Simulation summary

Crystal  Space group  Case  Functional  Near-Fermi-level density of states (DOS, window half-width ≈ 0.4 eV) [states/eV per atom]
IrCu₇  P4/mmm  -  r2SCAN  0.531
Hf₆CoP₂  P31m  Ta substituting for Hf (14-fold site), substituted fraction x = 1/18  PBEsol  0.694
CsCl-type PdIn  -  Hf substituting for In, substituted fraction x = 1/16  HSE06  0.308
PtGe2  Pnnm  (110) surface, 8.5 Å film  HSEsol  0.267